Computed values

Compound & Functional & Length of the reacting Si–C bond in the first reactant [angstrom] & Mayer bond order of the first reactant's reacting silicon–carbon bond & Hirshfeld stockholder charge of the first reactant's silicon atom [e] & Zn–C bond length (reacting bond, second reactant) [angstrom] & Mayer bond order of the reacting Zn-C bond in the second reactant & Hirshfeld atomic charge q(Zn) in the second reactant [e] \\
\hline
the gas-phase ligand exchange Si(CH2CH3)2(CH3)2 + Zn(C2H5)2 → Si(CH2CH3)3(CH3) + Zn(C2H5)(CH3) & ωB97X-D3(BJ) & 1.88 & 1.14 & 0.38 & 1.96 & 0.97 & 0.48 \\